{"compound": "Cu substituting for Al at the Σ5 (310)[001] symmetric tilt grain boundary in CsCl-type NiAl", "system": "one solute atom per 0.78 nm²", "method": "RPBE", "remark": "not checked against measurements", "energy of the solute at its most stable segregation site minus that on a substitutional site in bulk NiAl [eV]": -0.46}